Computed values

Task: estimate the DFT (r2SCAN) result for monoclinic Ag5Cl2F3 (space group C2/m, No. 12).
Answer: formation energy relative to the convex hull 4 meV per atom, atomization energy per atom 2.91 eV atom⁻¹ and ρ 6.44 g/cm³

Task: estimate the r²SCAN+rVV10 result for trigonal CsBiCdCl6 (space group P312, No. 149).
Answer: theoretical band gap 4.51 eV

Q: What does DFT (r2SCAN) give for tetragonal Y5Si2Sb (space group I4/mcm, No. 140)?
A: The N(EF) is 0.71 per eV per atom.

Q: What does r²SCAN + spin-orbit coupling give for orthorhombic KYZnTe3 (space group Cmcm, No. 63)?
A: The r2SCAN Eg w/ SOC is 1.51 eV.